Computed values

r2SCAN+rVV10 gives a bilayer of WSiGeN4 (N-Ge-N-W-N-Si-N from the bottom) on WSiGeN4 (N-Si-N-W-N-Ge-N from the bottom) midway between AbBcBbA BaAcAaB and AbBcBbA CbBaBbC stacking (atomic planes listed from the bottom, A/B/C for anions and a/b/c for cations) (remark: not checked against measurements) a ΔE relative to AbBcBbA BaAcAaB stacking of 34.57 meV per unit cell and an interlayer gap Δz between the interfacial atomic planes of 2.946 Å.